DFT results

amorphous InGaZnO4, O atom (neighbours Ga at 1.87 Å (which has 4 O), In at 2.16 Å (5 O), Zn at 2.26 Å (5 O), In at 2.34 Å (5 O); 2.39 Å from the defect) at an O vacancy (charge +2; the missing O was bonded to 3 In and 1 Zn; nearest metals Zn at 1.7 Å, In at 2.2 Å, In at 2.3 Å, Ga at 3.1 Å and Ga at 3.3 Å) | r2SCAN with half a core hole (remark: such values missed their lab check; a learned potential made the glass; includes a lasting rearrangement of the glass) | shift of the onset of the O K-edge absorption (relative to the same atom without the defect): -0.88 eV | shift of the centroid of the O K-edge absorption (relative to the same atom without the defect): -0.73 eV